At the r²SCAN on HSE06 geometries level, Al on Ga's site next to interstitial F in InGaZnO4 (P2/m) (Ga and Zn ordered in rows, charge 0, spin 1/2, about C1 symmetry, nucleus: In with 6 O at 2.14 to 2.25 Å, 4.94 Å from the atom with the most spin) (remark: the sign means little, as η is near 1) shows a ¹¹⁵In nuclear quadrupole coupling constant of -161 MHz.
According to DD-PBE0 on HSE06 geometries, the Sc_In defect in bixbyite In₂O₃ (Ia3̄) (charge +1, spin 1/2, on the In site with 6 O at a mean 2.19 Å, about C1 symmetry, nucleus: In with 6 O at 2.14 to 2.35 Å, 2.35 Å from the atom with the most spin, mean of 2 alike) has a ¹¹⁵In nuclear quadrupole coupling constant of 179 MHz and a Voronoi spin population of the atom of -0.002 electrons.